DFT results

At the r2SCAN with HSE06 band edges level, H in an interstitial position (Hᵢ) in MgZn₃Se₄ (space group P4̄3m) (in the growth that favours it most) shows a ΔH_f (E_F = E_VBM + E_g/2) of 1.89 eV.
At the r2SCAN with HSE06 band edges level, a Si vacancy defect (VSi) in InSiO₃ (space group P3̄1m) (in the growth that favours it most) (remark: further charges may be stable) shows a ΔH_f (E_F = E_VBM + E_g/2) of 10.35 eV.